First-principles data

| crystal | case | functional | remark | result |
|---|---|---|---|---|
| amorphous In-Zn oxide (In:Zn = 1:5) | Zn atom (bonded to 4 O at 1.88 to 2.12 Å), defect-free, quenched sample 1 | r2SCAN with semicore states | such values missed their lab check; a learned potential made the glass | electric quadrupole interaction constant C_Q(⁶⁷Zn) 31.4 MHz |
| amorphous phase of In-Ga-Zn-O with 1:3:6 cation stoichiometry | Zn atom (bonded to 3 O; to 4 O without the defect; 2.20 Å from the defect) at an O vacancy (charge 0; the missing O was bonded to 1 Ga and 2 Zn; nearest metals Zn at 1.6 Å, Ga at 1.6 Å, Zn at 2.2 Å, Zn at 2.6 Å and Ga at 3.3 Å) | DFT (r2SCAN) | such values missed their lab check; a learned potential made the glass | electric quadrupole interaction constant C_Q(⁶⁷Zn) 47.9 MHz; electric-field-gradient (EFG) asymmetry η 0.71 |
| amorphous phase of In-Ga-Zn-O with 3:1:2 cation stoichiometry | Zn atom (bonded to 3 O; to 4 O without the defect; 1.83 Å from the defect) at an O vacancy (charge 0; the missing O was bonded to 1 In, 1 Ga and 2 Zn; nearest metals Ga at 1.7 Å, Zn at 1.8 Å, Zn at 1.9 Å, In at 2.6 Å and Ga at 3.3 Å) | DFT (r2SCAN) | such values missed their lab check; a learned potential made the glass | electric quadrupole interaction constant C_Q(⁶⁷Zn) -18.0 MHz; electric-field-gradient (EFG) asymmetry η 0.32 |
| amorphous phase of In-Ga-Zn-O with 2:1:1 cation stoichiometry | Zn atom (bonded to 5 O at 1.93 to 2.45 Å), quenched sample no. 4, free of defects | DFT (r2SCAN) | such values missed their lab check; a learned potential made the glass | electric quadrupole interaction constant C_Q(⁶⁷Zn) -21.1 MHz; electric-field-gradient (EFG) asymmetry η 0.54 |
| InGaZnO4 (amorphous, low density, 5.53 g/cm³) | Zn atom (bonded to 4 O; 3.47 Å from the defect) at an O vacancy holding two H (charge +2; as one H on metal and a hydroxyl; the missing O was bonded to 2 In, 1 Ga and 1 Zn; nearest metals Ga at 1.7 Å, Zn at 2.0 Å, In at 2.6 Å, In at 2.9 Å and Ga at 3.1 Å) | LAK on r2SCAN geometries | such values missed their lab check; a learned potential made the glass; the sign means little, as η is near 1 | electric quadrupole interaction constant C_Q(⁶⁷Zn) 22.1 MHz |
| amorphous phase of In-Ga-Zn-O with 2:1:3 cation stoichiometry | Zn atom (bonded to 4 O; 3.25 Å from the defect) at an O vacancy holding one H (charge -1; as H on metal; the missing O was bonded to 2 In, 1 Ga and 1 Zn; nearest metals In at 2.1 Å, Zn at 2.1 Å, Ga at 2.1 Å, In at 2.2 Å and Zn at 3.3 Å) | LAK on r2SCAN geometries | such values missed their lab check; a learned potential made the glass; metals trap two of the electrons, and in HSE06 such forms are almost never as stable as charge +1; includes a lasting rearrangement of the glass; the sign means little, as η is near 1 | electric quadrupole interaction constant C_Q(⁶⁷Zn) 19.6 MHz |
| amorphous phase of In-Ga-Zn-O with 1:3:2 cation stoichiometry | Zn atom (bonded to 4 O; 3.51 Å from the defect) at interstitial H (charge +1; as a hydroxyl; nearest metals Ga at 2.5 Å, Ga at 2.6 Å, In at 2.9 Å, In at 3.3 Å and Zn at 3.5 Å) | HSE06 on r2SCAN geometries | such values missed their lab check; a learned potential made the glass | electric quadrupole interaction constant C_Q(⁶⁷Zn) 34.5 MHz |
| amorphous Ga-Zn oxide (Ga:Zn = 1:1) | Zn atom (bonded to 4 O; 3.05 Å from the defect) at interstitial H (charge -1; as H on metal; nearest metals Zn at 1.7 Å, Zn at 1.9 Å, Zn at 2.3 Å, Zn at 2.8 Å and Zn at 3.0 Å) | LAK on r2SCAN geometries | such values missed their lab check; a learned potential made the glass; usually not the lowest form at this charge; includes a lasting rearrangement of the glass | electric quadrupole interaction constant C_Q(⁶⁷Zn) -32.5 MHz |